Computed values

We ran r2SCAN+rVV10 on BaAu2Se2 (Fmmm) and found that its V/N is 26.1 Å^3/atom.

We ran r2SCAN+rVV10 on orthorhombic Ac4C2Cl5 (Immm) and found that its calculated density is 6.24 g/cc, its E_compound − E_competing phases is 3 meV/atom, its cohesive energy (E_coh) is 5.32 eV per atom and its electronic density of states at the Fermi level N(EF) is 0.18 per eV per atom.